DFT results

PBE0-D3(BJ)//ωB97X-D3(BJ) predicts that the gas-phase dissociative ionization e⁻ + SiH3(CH2tBu) → SiH2(CH2tBu) + H⁺ + 2 e⁻ (remark: not checked against measurements) has a minimum energy thermochemically required for the reaction at 0 K of 17.34 eV.

r2SCAN-D4//ωB97X-D3(BJ) gives H atom loss on electron ionization of gaseous V(O)H₃ leaving a rearranged V(O)H₂⁺ cation and 2 free electrons (remark: not checked against measurements) a minimum energy thermochemically required for the reaction at 0 K of 9.94 eV.

B2GP-PLYP-D3(BJ)//ωB97X-D3(BJ) gives the gas-phase dissociative electron attachment e⁻ + ZnMe(NCO) → ZnMe⁻ + NCO (remark: not checked against measurements) a minimum energy thermochemically required for the reaction at 0 K of 3.95 eV.

B2GP-PLYP-D3(BJ)//ωB97X-D3(BJ) gives the gas-phase dissociative ionization e⁻ + GaMe2(CH2SiMe3) → GaMe(CH2SiMe3) + CH3⁺ + 2 e⁻ (remark: not checked against measurements) a minimum energy thermochemically required for the reaction at 0 K of 12.97 eV.

ωB97M-V//ωB97X-D3(BJ) predicts that the gas-phase dissociative ionization e⁻ + SiF3(acac) → SiF2(acac) + F⁺ + 2 e⁻ (acac: acetylacetonato) (remark: not checked against measurements) has a minimum energy thermochemically required for the reaction at 0 K of 22.51 eV.

B2GP-PLYP-D3(BJ)//ωB97X-D3(BJ) predicts that the EI fragmentation AlBr₃(CO) + e⁻ → [CO]⁺ + AlBr₃ + 2e⁻ (gas phase) (remark: not checked against measurements) has a minimum energy thermochemically required for the reaction at 0 K of 14.51 eV.

PBE0-D3(BJ)//ωB97X-D3(BJ) gives the gas-phase DEA channel P(SH)₂ + e⁻ → P(SH)⁻ + SH (remark: not checked against measurements) a minimum energy thermochemically required for the reaction at 0 K of 1.51 eV.

PBE0-D3(BJ)//ωB97X-D3(BJ) gives the gas-phase ion-pair formation e⁻ + S(OH)(OEt) → S(OH)⁻ + OEt⁺ (rearranged) + e⁻ (remark: not checked against measurements) a minimum energy thermochemically required for the reaction at 0 K of 7.52 eV.